Calculated properties

Ba2ScGaS5 (space group Cmc21) | r2SCAN+rVV10 and r2SCAN | longitudinal piezoelectric e constant maximised over direction: 0.12 C/m² | longitudinal d_max: 6.1 pC/N | maximum shear piezoelectric response d_shear: 10.7 pC/N | magnitude of the hydrostatic piezoelectric coefficient dh: 1.7 pC/N | longitudinal piezoelectric g constant maximised over direction: 55.6 mV m/N | largest electromechanical coupling k_t²: 0.2 %
trigonal Si2Te3 (space group P-31m, #162) | r2SCAN+rVV10 | V/N: 28 Å³/atom